Simulation summary

| formula | symmetry | case | theory | calculated band-gap energy [eV] |
|---|---|---|---|---|
| GaAlPSb | R3m | +1.5% biaxial strain in the (10-10) plane | GW (G0W0 from PBE) | 0.8 |